Q: What does WC give for AgLa4S7 (No. 12)?
A: The N(E) within ~0.4 eV of EF is 0.073 states/eV per atom.

Q: What does HSE03 give for Ru3Cu5Ni4 (No. 156)?
A: The N(E) within ~0.4 eV of EF is 0.417 states/eV per atom, the electron spin polarization in an energy window around EF is -46.42 % and the maximum spin magnetic moment on a single atom is 1.607 Bohr magnetons.

Task: estimate the r²SCAN+rVV10 result for Al6NiTi (No. 5) (-1.6% uniaxial strain along [100]).
Answer: N(E) within ~0.4 eV of EF 0.375 states/eV per atom, strain energy 2.047 meV per atom and applied uniaxial stress (σ > 0 for tension) -2.893 GPa

Q: What does PBEsol give for Ge4S2SeTe (No. 160) (R3m order with 10% unlike pairs) (remark: doubtful: it relaxed to a cell whose proportions differ from the given one's by over 8%)?
A: The N(E) within ~0.4 eV of EF is 0.097 states/eV per atom and the energy difference ΔE with respect to the R3m arrangement having 20% dissimilar-atom pairs is 1.698 meV per atom.

Task: estimate the TASK result for GeAs2 (germanium diarsenide) (No. 205).
Answer: N(E) within ~0.4 eV of EF 0.294 states/eV per atom

Task: estimate the r2SCAN result for Ga2In4N3As3 (No. 156) (+2.25% biaxial strain in the (0001) plane).
Answer: N(E) within ~0.4 eV of EF 0.111 states/eV per atom, strain energy 9.005 meV per atom and average in-plane stress (tensile positive) 3.142 GPa

Task: estimate the HSE06 result for Sn3Ag8 (No. 12).
Answer: N(E) within ~0.4 eV of EF 0.265 states/eV per atom

Task: estimate the r2SCAN result for Pd7Fe2 (No. 69) (spins alternating (010) planes).
Answer: N(E) within ~0.4 eV of EF 0.773 states/eV per atom and maximum spin magnetic moment on a single atom 3.432 Bohr magnetons

Q: What does PBEsol give for Hf3O5 (No. 15) (on the lattice of Ti3O5) (remark: doubtful: the average over energy may be far from the value at the Fermi level itself, and can even change the other way)?
A: The N(E) within ~0.4 eV of EF is 0.286 states/eV per atom.

Q: What does PBEsol give for Ga3Y5 (No. 193)?
A: The N(E) within ~0.4 eV of EF is 1.196 states/eV per atom.

Task: estimate the r2SCAN result for SnPTe3 (No. 2).
Answer: N(E) within ~0.4 eV of EF 0.347 states/eV per atom and relative energy vs. P21/m ordering 8.251 meV per atom

Q: What does PBEsol give for Pd8AuGe2 (C2/m) (+1.5% biaxial strain in the (001) plane)?
A: The N(E) within ~0.4 eV of EF is 0.496 states/eV per atom, the strain energy is 4.422 meV per atom and the average in-plane stress (tensile positive) is 3.114 GPa.

Q: What does HSE06 give for Au9MnNb2 (No. 123)?
A: The N(E) within ~0.4 eV of EF is 0.419 states/eV per atom, the electron spin polarization in an energy window around EF is -14.12 % and the maximum spin magnetic moment on a single atom is 4.692 Bohr magnetons.

Q: What does LDA give for GaZnRuMn (No. 216) (spins up-up-down-down)?
A: The N(E) within ~0.4 eV of EF is 0.828 states/eV per atom, the maximum spin magnetic moment on a single atom is 2.604 Bohr magnetons and the energy relative to the ferromagnetically initialized state is 187.2 meV per Mn atom.

Task: estimate the r²SCAN+rVV10 result for Co4NbTa (No. 164).
Answer: N(E) within ~0.4 eV of EF 1.191 states/eV per atom, electron spin polarization in an energy window around EF -16.00 % and maximum spin magnetic moment on a single atom 1.772 Bohr magnetons

Task: estimate the r2SCAN result for In3Ni2Mn (No. 123).
Answer: N(E) within ~0.4 eV of EF 0.481 states/eV per atom and maximum spin magnetic moment on a single atom 3.805 Bohr magnetons